Computed values

acetylacetone (enol) adsorbed on bare α-quartz SiO2(0001), closed by siloxane bridges, molecularly adsorbed at 0.70 per nm² by r²SCAN+rVV10 (remark: not checked against measurements) → adsorption energy (negative if bound) -0.50 eV